Calculated properties

Crystal, Space group, Case, Functional, Remark, Total magnetic moment in charge state +1 [μ_B]
monoclinic HfO2, P21/c, La on Hf's site next to Sc on Hf's site, HSE06, the host may rearrange around La_Hf–Sc_Hf(+1); a lower state of La_Hf–Sc_Hf(+1) may be missing, 1